| Compound | System | Theory | Remark | Formation energy at the electrode's Fermi level (against O2 molecules) [eV] |
|---|---|---|---|---|
| interstitial oxygen in a monoclinic HfO2(010) stack between TiN(001) electrodes | at a depth of 2.3 Å into the electrode from interface 1, 9.4×10¹³ cm⁻² | LAK | one site in one model; the defect moves or rebonds away from this site; not checked against measurements | 0.26 |